SiC (F-43m), in shear on (110) along [1-10], other stresses relaxed | r²SCAN | d(Si–C) of the most stretched bond at shear strain γ = 0% 1.886 angstrom | d(Si–C) of the most stretched bond at shear strain γ = 1.4% 1.886 angstrom | d(Si–C) of the most stretched bond at shear strain γ = 3.5% 1.886 angstrom | d(Si–C) of the most stretched bond at shear strain γ = 7% 1.888 angstrom | d(Si–C) of the most stretched bond at shear strain γ = 10.5% 1.890 angstrom | d(Si–C) of the most stretched bond at shear strain γ = 14% 1.893 angstrom